Calculated properties

At the LC-ωPBE-D3(BJ)/SMD//B3LYP-D4 level, the aqueous oxidation of the Si-Si bond of SiH2-Si on an edge of a ten-atom cage cut from silicon and capped with H, as on a (100) face (a cluster model of silicon) by peracetic acid (3 further explicit waters, etchant at 1 mol/L, one-step oxidation) (remark: this method missed its lab check) shows a Gibbs energy barrier at 25 °C (largest rise from the reactants or any minimum reached first) of 142.0 kJ/mol and a log10 of the Eyring rate per bond in s⁻¹ (25 °C, 1 mol/L of etchant) of -12.1.
At the DLPNO-CCSD(T)/CBS//B3LYP-D4 plus ωB97M-V/SMD solvation level, aqueous-phase Si–H hydrolysis by H2O in the Si(SiH$_3$)$_2$F-H cluster model of Si (3 further explicit waters, in pure water, associative path) (remark: this method missed its lab check) shows a Gibbs energy barrier at 25 °C (largest rise from the reactants or any minimum reached first) of 89.3 kJ/mol and a log10 of the Eyring rate per bond in s⁻¹ (25 °C, in pure water) of -2.9.
According to ωB97M-V/SMD//B3LYP-D4, the cleavage of the Al–F bond in AlF$_2$(H$_2$O)$_3$-F by aqueous HF (3 further explicit waters, etchant at 1 mol/L, a path on which the metal first binds the new group) (remark: this method missed its lab check; ωB97M-V's barriers on metals are below measured ones) has a Gibbs energy barrier at 25 °C (largest rise from the reactants or any minimum reached first) of 28.6 kJ/mol and a log10 of the Eyring rate per bond in s⁻¹ (25 °C, 1 mol/L of etchant) of 7.8.
At the PBE0-D3(BJ)/SMD//B3LYP-D4 level, the aqueous cleavage of the As-O bond of As(OH)2-OAs(OH)2 (a cluster model of the native oxide of a III-V compound of As) by HF (3 further explicit waters, etchant at 1 mol/L, a second alternative to the lowest path found, associative path) (remark: this method missed its lab check) shows a Gibbs energy barrier at 25 °C (largest rise from the reactants or any minimum reached first) of 71.9 kJ/mol.
At the r²SCAN-D4/SMD//B3LYP-D4 level, the aqueous cleavage of the Sb-O bond of Sb(OH)2-OSb(OH)2 (a cluster model of the native oxide of a III-V compound of Sb) by HF2⁻ (3 further explicit waters, etchant at 1 mol/L, an alternative to the lowest path found, associative path) (remark: this method missed its lab check; rough, as a constrained structure stands in for a saddle) shows a Gibbs energy barrier at 25 °C (largest rise from the reactants or any minimum reached first) of 23.7 kJ/mol.
At the PBE0-D3(BJ)/SMD//B3LYP-D4 level, Si–O scission (cluster: Si(CH$_3$)$_2$(OH)-OH, model for: low-k OSG, etchant: HF, solvent: water) (3 further explicit waters, etchant at 1 mol/L, an alternative to the lowest path found, direct path with no adduct) (remark: this method missed its lab check) shows a Gibbs energy barrier at 25 °C (largest rise from the reactants or any minimum reached first) of 97.3 kJ/mol.
According to LC-ωPBE-D3(BJ)/SMD//B3LYP-D4, the aqueous cleavage of the Si-As bond of SiH2(OH)-AsH2 (a cluster model of arsenic-doped silicon) by HF2⁻ (3 further explicit waters, etchant at 1 mol/L, associative path) (remark: this method missed its lab check) has a Gibbs energy barrier at 25 °C (largest rise from the reactants or any minimum reached first) of 46.9 kJ/mol and a log10 of the Eyring rate per bond in s⁻¹ (25 °C, 1 mol/L of etchant) of 4.6.
According to r²SCAN-D4/SMD//B3LYP-D4, aqueous Si–N bond cleavage in Si(NH$_2$)$_2$(OH)-NH$_2$ (Si3N4 cluster model) by H2O with the assistance of H$_3$PO$_4$ (3 further explicit waters, etchant at 1 mol/L, associative path) (remark: this method missed its lab check; ωB97M-V's Si-N barriers are far below those from measured etch rates) has a Gibbs energy barrier at 25 °C (largest rise from the reactants or any minimum reached first) of 35.0 kJ/mol and a log10 of the Eyring rate per bond in s⁻¹ (25 °C, 1 mol/L of etchant) of 6.7.
According to LC-ωPBE-D3(BJ)/SMD//B3LYP-D4, the aqueous cleavage of the Si-N bond of Si(NH2)(OH)2-NHSiH3 (a cluster model of silicon nitride) by HF2⁻ (3 further explicit waters, etchant at 1 mol/L, associative path) (remark: this method missed its lab check; probably overstates the barrier, as another protonated group would leave first; ωB97M-V's Si-N barriers are far below those from measured etch rates) has a Gibbs energy barrier at 25 °C (largest rise from the reactants or any minimum reached first) of 57.9 kJ/mol and a log10 of the Eyring rate per bond in s⁻¹ (25 °C, 1 mol/L of etchant) of 2.6.
At the PBE0-D3(BJ)/SMD//B3LYP-D4 level, the aqueous cleavage of the Si-N bond of Si(NH2)3-NH2 (a cluster model of silicon nitride) by NH2OH (by its O) (3 further explicit waters, etchant at 1 mol/L, associative path) (remark: this method missed its lab check; ωB97M-V's Si-N barriers are far below those from measured etch rates) shows a Gibbs energy barrier at 25 °C (largest rise from the reactants or any minimum reached first) of 60.3 kJ/mol and a log10 of the Eyring rate per bond in s⁻¹ (25 °C, 1 mol/L of etchant) of 2.2.
According to PBE0-D3(BJ)/SMD//B3LYP-D4, HF$_2$⁻ attack on Ge(SiH$_3$)$_2$F–H (molecular model of SiGe) in water with rupture of the Ge–H bond (3 further explicit waters, etchant at 1 mol/L, an alternative to the lowest path found, associative path) (remark: this method missed its lab check; rough, as a constrained structure stands in for a saddle; ωB97M-V's barriers for Ge and SiGe are far above those from measured etch rates) has a Gibbs energy barrier at 25 °C (largest rise from the reactants or any minimum reached first) of 119.3 kJ/mol.
At the ωB97M-V/C-PCM//B3LYP-D4 level, the Ga(OH)$_2$(H$_2$O)-NH$_2$ + H$_2$O$_2$ reaction in water (Ga–N bond oxidation, cluster model of GaN) (3 further explicit waters, etchant at 1 mol/L, multistep oxidation) (remark: this method missed its lab check; probably too high, as this functional overestimates saddles with a long O-O bond; the metal has fewer neighbors than in many solids, so may react far more easily than its film; the metal may hold too few waters; ωB97M-V's barriers on metals are below measured ones) shows a Gibbs energy barrier at 25 °C (largest rise from the reactants or any minimum reached first) of 155.3 kJ/mol and a log10 of the Eyring rate per bond in s⁻¹ (25 °C, 1 mol/L of etchant) of -14.4.